PbPd₂O₆ (space group P3̄1m, trigonal) (substrate: GaN(0001)) was studied in r2SCAN+rVV10, where its in-plane strain for the best simple epitaxial match to (0001)-oriented GaN equals 0.7 %, its in-plane strain for the best match to the GaN(0001) substrate without symmetry breaking equals 0.7 %, its misfit strain for the best simple symmetry-preserving match to GaN(0001) equals 0.7 % and its smallest commensurate supercell area on GaN(0001) with strain ≤ 2% equals 26 Å².